* WNbCo6 (P4/mmm), (001) in-plane biaxial strain of +2.4%: PET-MAD-S 1.6 (machine-learned potential) E_strained − E_unstrained 16.25 meV/atom, average in-plane normal stress (+ tensile, − compressive) 9.139 GPa
* ordered Ba0.5Sr0.5NbO3 (Fm-3m), (001) in-plane biaxial strain of +0.5%: CHGNet 0.3.0 (machine-learned potential) E_strained − E_unstrained 0.488 meV/atom, average in-plane normal stress (+ tensile, − compressive) 1.134 GPa
* Mn3CoSi4 (R3), -2% uniaxial strain along [0001]: PET-OMat-S (machine-learned potential) E_strained − E_unstrained 4.841 meV/atom, σ (uniaxial, tension positive) -6.870 GPa
* Pb3S2Se (I4/mmm), (001) in-plane biaxial strain of +2.4%: SevenNet-l3i5 (machine-learned potential) E_strained − E_unstrained 11.21 meV/atom, average in-plane normal stress (+ tensile, − compressive) 2.518 GPa
* Ga2AlAs2Sb (Imm2), uniaxial strain ∥ [100]: +2.25%: PET-MAD-S 1.6 (machine-learned potential) E_strained − E_unstrained 3.765 meV/atom, σ (uniaxial, tension positive) 2.135 GPa
* PdHg2Zn (Pmm2), +3% biaxial strain in the (001) plane: PET-OMat-S (machine-learned potential) E_strained − E_unstrained 5.413 meV/atom, average in-plane normal stress (+ tensile, − compressive) 1.472 GPa
* Ge4Si (Imma), -2% biaxial strain in the (010) plane: GFN1-xTB (tight binding) E_strained − E_unstrained 7.892 meV/atom, average in-plane normal stress (+ tensile, − compressive) -2.515 GPa
* NbVZn6 (P4/mmm), (001) in-plane biaxial strain of +1.5%: SevenNet-0 (machine-learned potential) E_strained − E_unstrained 2.322 meV/atom, average in-plane normal stress (+ tensile, − compressive) 1.610 GPa
* Si7C3 (R3m), (0001) in-plane biaxial strain of -1.5%: PBE (remark: doubtful) E_strained − E_unstrained 3.511 meV/atom
* ordered Mg0.25Cd0.5Hg0.25Se (Pmm2), uniaxial strain ∥ [010]: +1.5%: PBE E_strained − E_unstrained 0.791 meV/atom, σ (uniaxial, tension positive) 0.626 GPa
* Cu3Al2 (C2/m), (001) in-plane biaxial strain of +1.5%: PET-OMat-S (machine-learned potential) E_strained − E_unstrained 1.399 meV/atom, average in-plane normal stress (+ tensile, − compressive) 1.114 GPa
* InSe, sheet, uniaxial ΔL/L0 = -0.8% along the in-plane direction orthogonal to a shortest lattice vector: PBE E_strained − E_unstrained 0.328 meV/atom, uniaxial membrane stress (negative in compression) -0.365 N/m